Ni₂ZrMg in Amm2, No. 38 by HSE => calculated band gap 0.00 eV
TiV2, (110) film, about 9 Å thick, with Hf for the outermost Ti by GGA-PBEsol => density of states within about 0.2 eV of the Fermi level 1.547 states/eV per atom
ordered LiBa₀.₅Sr₀.₅Sb in P3̄m1, No. 164 by HSE => volume 29.8 Å³ per atom
Ni₂Co₂Fe in R3̄m, No. 166 by r²SCAN => density of states within about 0.2 eV of the Fermi level 0.804 states/eV per atom, spin polarisation near the Fermi level -67.04 %, largest spin moment on one atom 2.879 μB
NiPt₂Fe₃(110) slab in P4/mmm, No. 123, 3.7-Å-thick slab by HISS (remark: doubtful) => spin polarisation near the Fermi level -10.24 %
Hf2S in P63/mmc, (10-11) surface, 11.2 Å film by r²SCAN => density of states within about 0.2 eV of the Fermi level 0.572 states/eV per atom
IrFe₃(100) slab in Pmmn, No. 59, 6.0-Å-thick slab by HSE => calculated band gap 0.00 eV
Mg₅Sb in Cmmm, No. 65 by r²SCAN => density of states within about 0.4 eV of the Fermi level 0.370 states/eV per atom
Cu₈BaP₄(100) slab in P1̄, No. 2, 5.0-Å-thick slab by HSE (remark: doubtful: it includes the strain energy of another functional's geometry) => surface energy 1.00 J/m²
Ba2Zn3Ga4Sn in P-4m2, neutral Ga vacancy (site 1 of 3), 30-atom cell, from the pure elements by optB88-vdW (remark: doubtful: it includes the strain energy of another functional's geometry) => formation energy 1.09 eV
SnGa₈ in I4/mmm, No. 139 by rVV10 (remark: doubtful: it includes the strain energy of another functional's geometry) => formation energy 0.06 eV per atom
In₂S₃ (indium sulfide), atomically thin sheet by GGA-PBEsol => lattice constant a 7.833 Å, lattice constant b 12.74 Å, height between the outermost atoms 7.084 Å
RhNb₈(110) slab in I4/mmm, No. 139, 20.5-Å-thick slab by r2SCAN+rVV10 => surface energy 2.82 J/m²
RuB (ruthenium monoboride) in P6̄m2, No. 187, (112̄0) surface plane, 5.7-Å-thick slab by PBEsol+DMFT => calculated band gap 0.00 eV
InLiRb₂F₆ in Fm3̄m, No. 225, neutral vacant indium site (VIn), supercell of 40 atoms by WC => net spin moment of the cell 3 μB, largest spin moment on one atom 0.273 μB
ZnHg₂Te₃(112̄0) slab in P3m1, No. 156, 9.0-Å-thick slab by HSE => calculated band gap 1.61 eV